DFT results

PBE predicts that Ag₂BaTe₄Zr (Cmm2) (P = 4 GPa) has a volume of 31 Å³ per atom.

PBEsol predicts that MnNiPdPt (Pmmm) has a volume of 13 Å³ per atom.

LDA predicts that GeSi₃ (P3m1) (-1.5% (0001) biaxial strain) has a volume of 20 Å³ per atom.

r2SCAN gives Ta4VC5 (C2/m) a volume of 11 Å³ per atom.

PET-OMAD-S (machine-learned potential) gives CuAu-ordered AlInAs2 (P-4m2) a volume of 25 Å³ per atom.

PBEsol gives O₆Pb₂SnTi (P4/mmm) (P = 4 GPa) a volume of 13 Å³ per atom.

PET-MAD-S 1.6 (machine-learned potential) gives SSe₈TeZn₁₀ (Cm) (-2% (001) biaxial strain) a volume of 22 Å³ per atom.

PBE gives AsIn₃P₂ (I4̄m2) a volume of 27 Å³ per atom.